Computed values

compound  case  functional  remark  result
F substituting for O in a stack of orthorhombic Hf0.5Zr0.5O2 sandwiched between TiN(111) electrodes  interface 2, 1.4 Å from the electrode's outermost plane, site bonded to 2 Hf and 3 Ti, 6.3×10¹³ /cm²  r²SCAN  one site in one model; the defect moves or rebonds away from this site  Bader electron transfer from the defect to the electrode 0.32; d(F–Ti), shortest bond of the F atom 2.16 Å; qB(F), the net Bader charge -0.86 e
the gas-phase dissociative ionization e⁻ + RuI2(CO)3 → RuI2(CO)2 + CO⁺ + 2 e⁻  -  B2GP-PLYP-D3(BJ)//ωB97X-D3(BJ)  not checked against measurements  reaction threshold energy from thermochemistry at 0 K 15.33 eV